DFT results

- bare (111)-oriented copper surface, N atom (in C2H6N; bonded to 2 C, and to 2 Cu of the surface) of the adsorbed product of the step Ta(NMe2)5 → Ta(NMe2)4* + NMe2*, θ = 1.14 nm⁻²: r2SCAN on r2SCAN+rVV10 geometries (remark: the product may have lower forms) Bader charge of N (ground state) -1.16 e